La$_{2}$CSe (R$\bar{3}$m) by DFT-r2SCAN => elastic constant C44 55.26 GPa, Poisson's ratio (Hill average) 0.265, longitudinal speed of sound in a polycrystal 4.840 km/s, transverse speed of sound in a polycrystal 2.737 km/s, elastic Debye temperature 310.4 K
TiTaAlN (P$\bar{6}$m2) by MACE-MPA-0 (machine-learned potential) => elastic constant C44 127.0 GPa, Poisson's ratio (Hill average) 0.268, longitudinal speed of sound in a polycrystal 6.521 km/s, transverse speed of sound in a polycrystal 3.673 km/s, elastic Debye temperature 511.0 K